DFT results

Calculations on CsSrInBr6 (P312) with HSE yield a computed direct gap E_g,dir of 4.140 eV.